First-principles data

* trigonal NbSeS (space group P3m1), periodic 3/3 multilayer: r2SCAN+D3(BJ) average volume per atom 20.5 A^3/atom